DFT results

| crystal | symmetry | case | theory | remark | result |
|---|---|---|---|---|---|
| MgPdGa | P-62m | - | PBEsol | - | C33 119.6 GPa; C44 48.58 GPa; Poisson's ratio from the Hill-averaged bulk and shear moduli 0.303; longitudinal sound velocity vl (polycrystalline) 4.825 km/s; transverse acoustic velocity vT in polycrystalline form 2.563 km/s; Debye temperature ΘD from the average sound velocity 338.5 K |
| Si4C3Ge | Pm | neutral Si antisite on the Ge site (SiGe), supercell size: 32 atoms, reference: pure elements | optB88-vdW | doubtful: it includes the strain energy of another functional's geometry | E_f -0.57 eV |